When unstrained AuIn2 (CaF2 type, Fm-3m) is measured, a = 6.51 Å. When unstrained AuIn2 (Fm-3m) is measured, the density is 10.3 g/cm³. According to GGA-PBEsol, fluorite-type AuIn2 (biaxial ε_∥ = +2%, (111) plane) has a lattice constant a of 6.595 Å, a density of 9.886 g/cm³, a mean distance to the nearest neighbour of 2.817 Å, a shortest distance from In to its first shell of neighbours of 2.817 Å, a longest distance from In to its first shell of neighbours of 2.869 Å and a strain normal to the (111) plane of -1.703 %.
At the GGA-PBEsol level, B20 PtAl (P213) shows a Poisson's ratio (Hill average) of 0.323, a longitudinal speed of sound in a polycrystal of 4.950 km/s, a transverse speed of sound in a polycrystal of 2.533 km/s and an elastic Debye temperature of 347.1 K.